[HSE06] ordered Hf₀.₅Zr₀.₅O₂ in Pc, #7, complex of tungsten on the hafnium site and lanthanum on the zirconium site, polar orthorhombic phase, Hf and Zr in alternate (001) planes, charge -3, spin 1, about C1 symmetry, nucleus: W with 6 O at 2.07 to 2.29 Å and 1 Zr at 2.85 Å, part of the defect and with the most spin (remark: transition-metal guests' couplings missed their lab check; much of the isotropic part may be the PAW potential's error; the PAW potential made test molecules' isotropic parts too large; the orbital term is left out, and may be large; the isotropic part lacks core polarization; in a test radical the isotropic part was over 25% off the all-electron value): principal ¹⁸³W hyperfine coupling constant (smallest in magnitude) = -141 MHz, ¹⁸³W hyperfine tensor principal value of intermediate magnitude = -146 MHz, ¹⁸³W hyperfine coupling Azz (principal component with the largest absolute value) = -155 MHz